Simulation summary

## bare monoclinic-phase ZrO<sub>2</sub> (-111) substrate, surface Zr atom (bonded to 6 O, and to Cl of the adsorbate; 1.3 Å below the adsorbate-free surface's top heavy atom; one of 4 alike) beside reacted PCl3 (split into Cl2P (on O and Zr) and Cl (on Zr)), adsorption density 0.75 nm⁻²
r²SCAN on r²SCAN+rVV10 geometries results
remark: other products may be lower
ground-state Bader charge of Zr: 2.63 e
Bader atomic charge q(Zr) in the core-hole final state, hole charge counted: 2.65 e
range of initial-state Zr 3d5/2 core-level shifts among like atoms (max − min): 0.39 eV